We ran r2SCAN+rVV10 on a Cmmm Nb5B6(010)/Fm-3m Cu(111) stack, fit 4 and found that its work per unit area to separate the interface into two free surfaces is 3.77 J/m2, its minimum interfacial distance is 2.48 Å and its ΔΦ (Nb5B6 relative to Cu) is -0.846 eV. When a-Al0.9Nd0.1O0.91N0.39 deposited on GaN is calculated with r2SCAN with hybrid band edges (remark: a learned potential made the glass; this method failed a lab check: barrier for electrons; 4f levels left out), the conduction band step from GaN to Al0.9Nd0.1O0.91N0.39 is 1.85 eV. We ran r2SCAN+rVV10 with HSE06 band edges on P63mc CdSe(10-10) grown on Fm-3m Rb2TeCl6(111) and found that its valence band step from Rb2TeCl6 to CdSe is 1.28 eV and its conduction band step from Rb2TeCl6 to CdSe is -0.342 eV. When a Fddd TiSi2(010)/P212121 BaGeO3(001) stack is calculated with r2SCAN+rVV10 (remark: this method failed a lab check: work of separation), the work per unit area to separate the interface into two free surfaces is 0.940 J/m2.